Computed values

[HSE12s] CaZn2Si (R-3m): cell volume per atom = 20.9 Å³/atom